{"formula": "GaGeSbO6", "sg": "P42nm, No. 102", "xc": "DFT (r2SCAN)", "rigidity modulus [GPa]": 124, "Young's modulus E [GPa]": 315}
{"formula": "LaSn6Ru3IrTe6", "sg": "R-3", "xc": "DFT-PBEsol", "rigidity modulus [GPa]": 55, "Young's modulus E [GPa]": 139}
{"formula": "(NO)F·4HF", "sg": "Cc, No. 9", "xc": "r²SCAN+rVV10", "rigidity modulus [GPa]": 7, "Young's modulus E [GPa]": 19}
{"formula": "zinc-blende CdTe", "sg": "F-43m", "xc": "r²SCAN+rVV10", "rigidity modulus [GPa]": 14, "Young's modulus E [GPa]": 37, "experiment": "shear modulus = 13.9 GPa (polycrystal), Young's modulus = 36.52 GPa (cubic)"}
{"formula": "TaIr6InB", "sg": "F-43m, No. 216", "xc": "DFT (r2SCAN)", "rigidity modulus [GPa]": 151, "Young's modulus E [GPa]": 390}
{"formula": "Mo2O5F2", "sg": "Cm, No. 8", "xc": "r²SCAN+rVV10", "rigidity modulus [GPa]": 29, "Young's modulus E [GPa]": 75}
{"formula": "InGeAsS", "sg": "P63mc", "xc": "r²SCAN+rVV10", "rigidity modulus [GPa]": 21, "Young's modulus E [GPa]": 52}
{"formula": "K2Sb4S7", "sg": "C2/c, No. 15", "xc": "r²SCAN+rVV10", "rigidity modulus [GPa]": 12, "Young's modulus E [GPa]": 30}